Computed values

the aqueous oxidation of the Si-Si bond of Si(OH)3-Si(SiH3)2GeH3 (a cluster model of SiGe) by peracetic acid, 3 further explicit waters, etchant at 1 mol/L, multistep oxidation
functional: r2SCAN-D4/SMD//B3LYP-D4
remark: this method missed its lab check; the change with temperature is unreliable
log10 of the Eyring rate constant per bond (s⁻¹) at 80 °C and 1 M etchant: 2.7

aqueous cleavage of the Si-O bond of Si(OH)3-OB(OH)3⁻ (a cluster model of borosilicate glass) by water (helped by NH3), 3 further explicit waters, etchant at 1 mol/L, associative path
functional: LC-ωPBE-D3(BJ)/SMD//B3LYP-D4
remark: this method missed its lab check; the change with temperature is unreliable
log10 of the Eyring rate constant per bond (s⁻¹) at 80 °C and 1 M etchant: 1.5

the aqueous cleavage of the Si-O bond of Si(OSiH3)(OH)2-OH (a cluster model of SiO2) by F⁻ with NH4⁺, 3 further explicit waters, etchant at 1 mol/L, its parts already together, associative path
functional: ωB97M-V/C-PCM//B3LYP-D4
remark: this method missed its lab check; the change with temperature is unreliable
decadic logarithm of the Eyring–Polanyi rate per bond in s⁻¹ at 80 °C with the pre-formed etchant complex at 1 mol dm⁻³: 3.9

aqueous cleavage of the Si-N bond of the silicon oxynitride cluster model Si(OSiH3)2(NH2)-NHSiH3 by OH⁻ with N(CH3)4⁺, 3 further explicit waters, etchant at 1 mol/L, its parts already together, associative path
functional: ωB97M-V/C-PCM//B3LYP-D4
remark: this method missed its lab check; the change with temperature is unreliable; probably overstates the barrier, as another protonated group would leave first; ωB97M-V's Si-N barriers are far below those from measured etch rates
decadic logarithm of the Eyring–Polanyi rate per bond in s⁻¹ at 80 °C with the pre-formed etchant complex at 1 mol dm⁻³: 4.3

aqueous oxidation of the Si-B bond of SiH2(OH)-BH3⁻ (a cluster model of boron-doped silicon) by H2O2 with HCl, 3 further explicit waters, etchant at 1 mol/L, its parts already together, one-step oxidation
functional: PBE0-D3(BJ)/SMD//B3LYP-D4
remark: this method missed its lab check; the change with temperature is unreliable; another of the molecules may react from a side branch more easily; a lower path may exist
decadic logarithm of the Eyring–Polanyi rate per bond in s⁻¹ at 80 °C with the pre-formed etchant complex at 1 mol dm⁻³: -2.4

oxidation of the Ge–Si bond in the SiGe cluster model GeHF2-SiH3 by H2O2 in aqueous solution, 3 further explicit waters, etchant at 1 mol/L, multistep oxidation
functional: ωB97M-V/C-PCM//B3LYP-D4
remark: this method missed its lab check; ωB97M-V's barriers for Ge and SiGe are far above those from measured etch rates
log10 of the Eyring rate constant per bond (s⁻¹) at 25 °C and 1 M etchant: -0.8

attack by H2O2, with retention of its O–O bond, that ruptures the Zr–O bond of a Zr(OH)F2-OZr(OH)3 cluster representing ZrO2 in aqueous medium, 3 further explicit waters, etchant at 1 mol/L, a path on which the metal first binds the new group
functional: LC-ωPBE-D3(BJ)/SMD//B3LYP-D4
remark: this method missed its lab check; the change with temperature is unreliable; the metal has fewer neighbors than in many solids, so may react far more easily than its film; the metal may hold too few waters; ωB97M-V's barriers on metals are below measured ones; forms with a further bridge, which can be much lower, were left out
log10 of the Eyring rate constant per bond (s⁻¹) at 80 °C and 1 M etchant: 3.0

Si-O scission by HF(aq) + H3O⁺(aq) in SiF3-OTi(OH)3 (Ti silicate cluster), 3 further explicit waters, etchant at 1 mol/L, its parts already together, associative path
functional: PBE0-D3(BJ)/SMD//B3LYP-D4
remark: this method missed its lab check; the change with temperature is unreliable; the metal has fewer neighbors than in many solids, so may react far more easily than its film; the metal may hold too few waters; forms with a further bridge, which can be much lower, were left out
decadic logarithm of the Eyring–Polanyi rate per bond in s⁻¹ at 80 °C with the pre-formed etchant complex at 1 mol dm⁻³: 6.7